Computed values

Within PBEsol, with HSE06's band energies, InSe in R3m is found to have an n-type Seebeck coefficient magnitude predicted by that model for 10¹⁸ carriers/cm³ of 200 μV/K and an n-type density-of-states effective mass from HSE06 bands of 0.12 mₑ.

Within r²SCAN, Cu2MgS3 in Cc is found to have a bulk modulus B of 77 GPa.